First-principles data

freestanding (111)-oriented Hf$_{0.5}$Zr$_{0.5}$O$_{2}$ thin film 6 cation layers thick, cut from the ferroelectric orthorhombic Pca2_1 phase, polar axis c, Hf and Zr in alternate planes, with 1 × (OH⁻ added on the positive face and H⁺ added on the negative face), doped with 2 Gd for Hf and 1 O vacancy per 45 Å² cell, dopants in the outermost cation layer at the polarization's positive face by r2SCAN+rVV10 (remark: not checked against measurements; includes a lasting rearrangement of the host) → average change in bond vectors upon doping, cation layer 1 counted from the polarization-positive face 0.53 angstrom, average change in bond vectors upon doping, cation layer 2 counted from the polarization-positive face 0.11 angstrom, average change in bond vectors upon doping, cation layer 3 counted from the polarization-positive face 0.03 angstrom, average change in bond vectors upon doping, cation layer 4 counted from the polarization-positive face 0.01 angstrom, average change in bond vectors upon doping, cation layer 5 counted from the polarization-positive face 0.00 angstrom, average change in bond vectors upon doping, cation layer 6 counted from the polarization-positive face 0.00 angstrom
freestanding (100)-oriented HfO$_{2}$ thin film 6 cation layers thick, cut from the ferroelectric orthorhombic Pca2_1 phase, polar axis c, 1×2 cell, bare, doped with 2 Al for Hf and 1 O vacancy per 51 Å² cell, dopants in the middle layers by r2SCAN+rVV10 (remark: not checked against measurements; the doped film is only metastable) → mean change on doping in the bond vectors of cation layer 1, counted from the surface, mean of both faces 0.18 angstrom, mean change on doping in the bond vectors of cation layer 2, counted from the surface, mean of both faces 0.27 angstrom, mean change on doping in the bond vectors of cation layer 3, counted from the surface, mean of both faces 0.37 angstrom